Computed values

Task: estimate the r2SCAN+rVV10 result for Co/Cu(110) (single adatom, 3% biaxial compression).
Answer: energy change on exchange with a surface atom -0.022 eV

Q: What does r2SCAN+rVV10 give for a single Ni adatom on Ag(110) (remark: the adatom is metastable, as it's lower once it enters or rearranges the surface)?
A: The energy change on exchange with a surface atom is -0.138 eV.